DFT results

At the r2SCAN meta-GGA level, Nb2Ni9Au (No. 123) (remark: metallic, and in good metals electrons carry most of the heat) shows a Pugh ratio (K/G) of 2.31, a v_l of 5.73 km/s, a transverse wave speed c_T of 3.00 km/s, a Debye velocity of 3.36 km/s, a characteristic Debye temperature Θ of 436 K and a minimum lattice thermal conductivity of 1.2 W/(m·K). According to r2SCAN meta-GGA, Ga4Al2Bi (No. 12) (remark: metallic, and in good metals electrons carry most of the heat) has a Pugh ratio (K/G) of 4.42, a v_l of 3.27 km/s, a transverse wave speed c_T of 1.36 km/s, a Debye velocity of 1.54 km/s, a characteristic Debye temperature Θ of 169 K and a minimum lattice thermal conductivity of 0.46 W/(m·K). At the r2SCAN meta-GGA level, WPdB (Cmcm) (remark: metallic, and in good metals electrons carry most of the heat) shows a Pugh ratio (K/G) of 2.51, a v_l of 5.45 km/s, a transverse wave speed c_T of 2.78 km/s, a Debye velocity of 3.11 km/s, a characteristic Debye temperature Θ of 407 K and a minimum lattice thermal conductivity of 1.2 W/(m·K). According to r2SCAN meta-GGA, Y2Cu4AgGa3 (No. 115) (remark: metallic, and in good metals electrons carry most of the heat) has a Pugh ratio (K/G) of 3.69, a v_l of 4.37 km/s, a transverse wave speed c_T of 1.95 km/s, a Debye velocity of 2.20 km/s, a characteristic Debye temperature Θ of 254 K and a minimum lattice thermal conductivity of 0.69 W/(m·K). According to r2SCAN meta-GGA, YBi3V4O16 (No. 21) has a Pugh ratio (K/G) of 3.10, a v_l of 5.62 km/s, a transverse wave speed c_T of 2.67 km/s, a Debye velocity of 3.00 km/s, a characteristic Debye temperature Θ of 370 K and a minimum lattice thermal conductivity of 1.0 W/(m·K). According to r2SCAN meta-GGA, CrCoNiRh (No. 47) (remark: metallic, and in good metals electrons carry most of the heat) has a Pugh ratio (K/G) of 1.58, a v_l of 6.02 km/s, a transverse wave speed c_T of 3.53 km/s, a Debye velocity of 3.91 km/s, a characteristic Debye temperature Θ of 507 K and a minimum lattice thermal conductivity of 1.4 W/(m·K). According to r2SCAN+rVV10, Ba2MnS4 (No. 62) (remark: metallic, and in good metals electrons carry most of the heat) has a Pugh ratio (K/G) of 2.33, a v_l of 3.99 km/s, a transverse wave speed c_T of 2.09 km/s, a Debye velocity of 2.33 km/s, a characteristic Debye temperature Θ of 236 K and a minimum lattice thermal conductivity of 0.52 W/(m·K). At the r2SCAN meta-GGA level, YPd5Ga2 (No. 139) (remark: metallic, and in good metals electrons carry most of the heat) shows a Pugh ratio (K/G) of 2.52, a v_l of 4.74 km/s, a transverse wave speed c_T of 2.42 km/s, a Debye velocity of 2.71 km/s, a characteristic Debye temperature Θ of 321 K and a minimum lattice thermal conductivity of 0.84 W/(m·K).